compound, system, theory, remark, ¹⁷O quadrupole coupling C_Q (eQV_zz/h) [MHz]
non-crystalline In-Ga oxide of metal composition In:Ga = 3:1, "O atom (bonded to 2 In and 1 Ga; 2.34 Å from the defect) at interstitial H (charge -1; as H on metal; nearest metals Ga at 1.6 Å, Ga at 2.9 Å, In at 2.9 Å, In at 3.0 Å and Ga at 3.2 Å)", LAK on r2SCAN geometries, such values missed their lab check; a learned potential made the glass; usually not the lowest form at this charge, 6.08